Calculated properties

Calculations on interstitial O next to interstitial O in beta-Si3N4 (P63/m) (charge -1, spin 1/2, about C1 symmetry) with HSE06 yield a spin population summed over all N atoms of 0.88 electrons, a spin population summed over all O atoms of 0.08 electrons and a spin population summed over all Si atoms of 0.04 electrons.
With r2SCAN on HSE06 geometries, we obtain for an oxygen antisite on the nitrogen site in orthorhombic Si2N2O (disilicon dinitride oxide) (Cmc21) (charge 0, spin 1/2, about C1 symmetry) (remark: this charge is never the stable one) a spin population summed over all N atoms of 0.21 electrons, a spin population summed over all O atoms of 0.14 electrons and a spin population summed over all Si atoms of 0.65 electrons.
With HSE06, we obtain for the nitrogen-nitrogen pair (N_O–N_O) in ZnO (zinc monoxide) (charge -1, spin 1/2, about Cs symmetry) a spin population summed over all N atoms of 0.80 electrons, a spin population summed over all O atoms of 0.07 electrons and a spin population summed over all Zn atoms of 0.13 electrons.
With DD-PBE0 on HSE06 geometries, we obtain for the nitrogen-platinum pair (N_Si–Pt_Si) in Si (elemental silicon) (charge 0, spin 1/2, about C1 symmetry) (remark: this charge is never the stable one) a spin population summed over all N atoms of 0.02 electrons, a spin population summed over all Pt atoms of 0.23 electrons and a spin population summed over all Si atoms of 0.75 electrons.